Computed values

| formula | space group | theory | remark | result |
|---|---|---|---|---|
| ZnRhMg | Amm2 | PET-OMAD-S (machine-learned potential) | - | Voigt–Reuss–Hill shear modulus 52.63 GPa; VRH-averaged elastic modulus E 137.3 GPa; Poisson's ratio (Voigt–Reuss–Hill average) 0.304; speed of sound (longitudinal, polycrystalline) 5.031 km/s; transverse sound velocity vt of the polycrystalline aggregate 2.668 km/s; Debye temperature from elastic constants 364.8 K |
| Ca2La2O2S3 | C2/m | MACE-MPA-0 (machine-learned potential) | - | Voigt–Reuss–Hill shear modulus 25.85 GPa; VRH-averaged elastic modulus E 67.43 GPa; Poisson's ratio (Voigt–Reuss–Hill average) 0.304; speed of sound (longitudinal, polycrystalline) 4.897 km/s; transverse sound velocity vt of the polycrystalline aggregate 2.599 km/s; Debye temperature from elastic constants 302.2 K |
| K4STe | R-3m | GGA-PBEsol | - | Voigt–Reuss–Hill shear modulus 7.66 GPa; VRH-averaged elastic modulus E 19.93 GPa; C11 25.47 GPa; C12 12.06 GPa; C13 11.93 GPa |
| Al4Ga2Sb3As3 | Pmm2 | PET-OMAD-S+D3(BJ) (machine-learned potential) | - | Voigt–Reuss–Hill shear modulus 31.04 GPa; VRH-averaged elastic modulus E 79.72 GPa; Poisson's ratio (Voigt–Reuss–Hill average) 0.284; hardness (Vickers, empirical estimate) 4.687 GPa; speed of sound (longitudinal, polycrystalline) 4.714 km/s; transverse sound velocity vt of the polycrystalline aggregate 2.588 km/s |
| KGeO6I | P312 | GGA-PBEsol | - | Voigt–Reuss–Hill shear modulus 30.67 GPa; VRH-averaged elastic modulus E 78.51 GPa; C11 187.1 GPa; C12 82.14 GPa; C13 19.18 GPa |
| Ni3WTi4 | P4/mmm | SevenNet-l3i5 (machine-learned potential) | doubtful: it relaxed to a cell whose proportions differ from the given one's by over 8% | Voigt–Reuss–Hill shear modulus 25.86 GPa; VRH-averaged elastic modulus E 73.81 GPa; C11 192.5 GPa; C12 148.3 GPa; C13 162.9 GPa; C33 192.6 GPa |
| Ga3Al3InP4Sb3 | Cm | PET-OMat-S+D3(BJ) (machine-learned potential) | - | Voigt–Reuss–Hill shear modulus 33.80 GPa; VRH-averaged elastic modulus E 86.04 GPa; highest zone-center phonon frequency of the computed cell 427.2 cm⁻¹; enthalpy of mixing ΔH_mix from the Cm end members InGa6P4Sb3 and InAl6P4Sb3 0.502 meV/atom; Poisson's ratio (Voigt–Reuss–Hill average) 0.273; hardness (Vickers, empirical estimate) 5.103 GPa |
| Cd3Hg2SeTe4 | I-4m2 | GGA-PBEsol | - | Voigt–Reuss–Hill shear modulus 13.72 GPa; VRH-averaged elastic modulus E 37.19 GPa; C11 66.65 GPa; C12 25.96 GPa; C13 37.35 GPa; C33 52.23 GPa |
| RhRuLaP2 | I-4m2 | SevenNet-l3i5 (machine-learned potential) | - | Voigt–Reuss–Hill shear modulus 27.76 GPa; VRH-averaged elastic modulus E 76.08 GPa; C11 203.5 GPa; C12 99.59 GPa; C13 72.41 GPa; C33 88.79 GPa |
| Sr2SF2 | I4/mmm | GGA-PBEsol | - | Voigt–Reuss–Hill shear modulus 21.46 GPa; VRH-averaged elastic modulus E 57.30 GPa; C11 123.4 GPa; C12 20.69 GPa; C13 29.28 GPa; C33 115.6 GPa |
| Tl2PBi | I-42d | MACE-MPA-0 (machine-learned potential) | - | Voigt–Reuss–Hill shear modulus 8.03 GPa; VRH-averaged elastic modulus E 22.40 GPa; C11 45.93 GPa; C12 32.45 GPa; C13 30.36 GPa; C33 40.25 GPa |
| Ta4NbWC3 | P3m1 | GGA-PBEsol | - | Voigt–Reuss–Hill shear modulus 149.0 GPa; VRH-averaged elastic modulus E 378.7 GPa; C11 499.6 GPa; C12 164.3 GPa; C13 157.4 GPa; C33 518.5 GPa |
| CaZn3O4 | R-3m | rigid-ion Morse (force field) | - | Voigt–Reuss–Hill shear modulus 87.42 GPa; VRH-averaged elastic modulus E 222.4 GPa; C11 263.9 GPa; C12 113.0 GPa; C13 100.6 GPa; C33 310.0 GPa |
| Ga2SbS4 | I4/m | GGA-PBEsol | - | Voigt–Reuss–Hill shear modulus 14.82 GPa; VRH-averaged elastic modulus E 36.87 GPa; C11 53.00 GPa; C12 -0.76 GPa; C13 6.34 GPa; C33 98.51 GPa |
| IrSc5 | C2/m | PET-MAD-S 1.6 (machine-learned potential) | - | Voigt–Reuss–Hill shear modulus 34.55 GPa; VRH-averaged elastic modulus E 87.72 GPa; Poisson's ratio (Voigt–Reuss–Hill average) 0.269; speed of sound (longitudinal, polycrystalline) 4.573 km/s; transverse sound velocity vt of the polycrystalline aggregate 2.569 km/s; Debye temperature from elastic constants 303.5 K |
| PbZnP2 | I-42d | GAM | - | Voigt–Reuss–Hill shear modulus 35.36 GPa; VRH-averaged elastic modulus E 86.55 GPa; C11 83.94 GPa; C12 36.43 GPa; C13 35.93 GPa; C33 85.91 GPa |